First-principles data

r2SCAN run on CuVMo3S8 in P21/c, #14 finished: bulk elastic modulus = 70 GPa
r2SCAN run on KSc11Se16 in R-3m finished: heat of formation = -1.93 eV per atom
r²SCAN+rVV10 run on ZnCr(BO3)2 in R-3, #148 finished: G = 84 GPa, Young's modulus E = 220 GPa
r2SCAN run on La3GaHf5Se3S10 in C2/m, #12 finished: atomic volume = 23.4 Å3/atom
r²SCAN+rVV10 run on K3Sr16Sm5Sb2S22 in Cm, #8 finished: density = 4.05 g/cm3, E_compound − E_competing phases = 34 meV atom⁻¹
r2SCAN run on Y6Cu23 in Fm-3m, interstitial H finished: single-atom hydrogen binding energy in the host = 0.87 eV, volume change on inserting one H atom = -2.1 Å3, net cell magnetic moment change ΔM for one added H atom = 0.00 Bohr magnetons
r2SCAN run on (210)-oriented CuTaN2 surface in Pna21, #33 finished: surface energy σ = 1.27 J/m2
r²SCAN+U run on (311)-oriented Hf2TiO6 surface in Pbcn, #60 finished: surface energy σ = 1.32 J/m2